{"formula": "B2 CuBe (110)", "case": "20.7 Å slab", "xc": "DFT (LDA)", "remark": "doubtful: it includes the strain energy of another functional's geometry", "surface energy [J/m²]": 2.2}
{"formula": "YAu6Al", "sg": "C2/m", "case": "(010) surface, 6.5 Å film", "xc": "DFT-PBEsol", "surface energy [J/m²]": 1.2}
{"formula": "Na3Ba3As2Bi (10-10)", "sg": "P-62m", "case": "21.2 Å slab", "xc": "optPBE-vdW", "remark": "doubtful: it includes the strain energy of another functional's geometry", "surface energy [J/m²]": 0.6}
{"formula": "MoPt3Pd3", "sg": "P63/m", "case": "(0001) surface, 6.7 Å film", "xc": "PET-OMAD-S (machine-learned potential)", "surface energy [J/m²]": 1.9}
{"formula": "InY2P (11-20)", "sg": "R-3m", "case": "3.9 Å slab", "xc": "DFT (r2SCAN)", "surface energy [J/m²]": 1.2}
{"formula": "Co6LiGe6 (10-11)", "sg": "P6/mmm", "case": "11.2 Å slab", "xc": "MACE-MPA-0 (machine-learned potential)", "surface energy [J/m²]": 1.5}
{"formula": "calcium metagermanate (11-20)", "sg": "R-3", "case": "7.7 Å slab", "xc": "DFT-PBEsol", "surface energy [J/m²]": 0.9}
{"formula": "CuBaSi (11-20)", "sg": "P-6m2", "case": "12.3 Å slab", "xc": "DFT (LDA)", "remark": "doubtful: it includes the strain energy of another functional's geometry", "surface energy [J/m²]": 0.9}
{"formula": "Mg5CaSe6 (010)", "sg": "C2/m", "case": "11.7 Å slab", "xc": "PET-MAD-S 1.6 (machine-learned potential)", "surface energy [J/m²]": 0.9}
{"formula": "lithium aluminum selenide (010)", "sg": "Pna21", "case": "4.1 Å slab", "xc": "optB88-vdW", "remark": "doubtful: it includes the strain energy of another functional's geometry", "surface energy [J/m²]": 0.4}
{"formula": "In3Mg8 (100)", "sg": "C2/m", "case": "9.6 Å slab", "xc": "TM", "remark": "doubtful: it includes the strain energy of another functional's geometry", "surface energy [J/m²]": 0.9}
{"formula": "Ba2Au6Ge3", "sg": "P-62m", "case": "(10-10) surface, 13.6 Å film", "xc": "PET-OMAD-S (machine-learned potential)", "surface energy [J/m²]": 0.5}
{"formula": "Ni4CaSi2 (001)", "sg": "P42/mnm", "case": "5.4 Å slab", "xc": "DFT-PBEsol", "surface energy [J/m²]": 2.0}
{"formula": "RuSrGe3 (11-20)", "sg": "P63/mmc", "case": "9.2 Å slab", "xc": "HSE12", "remark": "doubtful: it includes the strain energy of another functional's geometry", "surface energy [J/m²]": 1.3}
{"formula": "Pd3Ti2 (100)", "sg": "Cmcm", "case": "21.1 Å slab", "xc": "MEAM (force field)", "remark": "doubtful", "surface energy [J/m²]": 2.0}
{"formula": "Fe4MoTa (10-10)", "sg": "P-3m1", "case": "4.0 Å slab", "xc": "EAM (force field)", "surface energy [J/m²]": 2.4}
{"formula": "BaNiGe", "sg": "Pnma", "case": "(100) surface, 8.8 Å film", "xc": "DFT (LDA)", "remark": "doubtful: it includes the strain energy of another functional's geometry", "surface energy [J/m²]": 0.8}
{"formula": "RhNaSe2 (11-20)", "sg": "R-3m", "case": "7.6 Å slab", "xc": "DFT-PBEsol", "surface energy [J/m²]": 0.9}
{"formula": "SnTi2N (11-20)", "sg": "R3m", "case": "9.2 Å slab", "xc": "PET-MAD-S 1.6 (machine-learned potential)", "surface energy [J/m²]": 1.8}
{"formula": "Pd3Ta2 (110)", "sg": "I4/mmm", "case": "4.0 Å slab", "xc": "HSEsol", "remark": "doubtful: it includes the strain energy of another functional's geometry", "surface energy [J/m²]": 2.4}
{"formula": "ZnMg2N2 (100)", "sg": "I4/mmm", "case": "4.7 Å slab", "xc": "DFT-PBEsol", "surface energy [J/m²]": 1.8}
{"formula": "Sn5Te6 (110)", "sg": "C2/m", "case": "18.6 Å slab", "xc": "DFT (r2SCAN)", "surface energy [J/m²]": 0.2}
{"formula": "Zr3Fe2Cu", "sg": "P4/mmm", "case": "(110) surface, 8.8 Å film", "xc": "hybrid DFT (HSE06)", "remark": "doubtful: it includes the strain energy of another functional's geometry", "surface energy [J/m²]": 2.1}
{"formula": "CaRh2GaGe", "sg": "I4mm", "case": "(100) surface, 10.4 Å film", "xc": "SG4", "remark": "doubtful: it includes the strain energy of another functional's geometry", "surface energy [J/m²]": 1.7}
{"formula": "OsSr2H6 (110)", "sg": "Fm-3m", "case": "5.3 Å slab", "xc": "hybrid DFT (HSE06)", "surface energy [J/m²]": 0.7}
{"formula": "copper germanium selenide (010)", "sg": "Cmc21", "case": "10.1 Å slab", "xc": "PBEsol+D3(BJ)", "remark": "doubtful: it includes the strain energy of another functional's geometry", "surface energy [J/m²]": 0.6}
{"formula": "Bi2Ag2Sr (100)", "sg": "P4/nmm", "case": "7.1 Å slab", "xc": "DFT-PBEsol", "surface energy [J/m²]": 0.6}
{"formula": "Rh2Pt5", "sg": "C2/m", "case": "(100) surface, 8.6 Å film", "xc": "PET-MAD-S 1.6 (machine-learned potential)", "surface energy [J/m²]": 2.3}
{"formula": "SnInI3 (11-20)", "sg": "R-3", "case": "8.0 Å slab", "xc": "MACE-MPA-0 (machine-learned potential)", "surface energy [J/m²]": 0.1}
{"formula": "AcCsS2 (11-20)", "sg": "R-3m", "case": "6.6 Å slab", "xc": "DFT-PBEsol", "surface energy [J/m²]": 0.7}
{"formula": "CrNa2F4 (010)", "sg": "P21/c", "case": "18.7 Å slab", "xc": "DFT (r2SCAN)", "surface energy [J/m²]": 0.5}
{"formula": "Rh4Ni", "sg": "R-3m", "case": "(10-11) surface, 9.2 Å film", "xc": "DFT (r2SCAN)", "remark": "doubtful", "surface energy [J/m²]": 2.5}